| Compound | Symmetry | Case | Method | Result |
|---|---|---|---|---|
| Sc2Rh5CuB2 | P4/mbm | Fe substituting for Cu, 1 in 4 | r²SCAN | average DOS within approximately ±0.4 eV of the Fermi level 0.433 states/eV per atom; spin polarisation near the Fermi level 0.12 %; net spin magnetic moment per cell 4.559 μB; highest spin magnetic moment among all atomic sites 3.421 μB |
| Mg2BN2Br | - | slab model of the (010) surface, around 10 angstroms thick, outermost boron swapped out for aluminum | r²SCAN | ionization energy 5.09 eV |
| Rh5Ni2 | I4/mmm | neutral vacancy on the Ni sublattice (V_Ni), 35-atom supercell, Rh-rich conditions | PET-OMat-S (machine-learned potential) | defect formation enthalpy ΔHf 1.56 eV |
| LaYBi2(11-20) surface | R-3m | 11.3 Å thick film | GGA-PBEsol | vacuum work function 3.74 eV |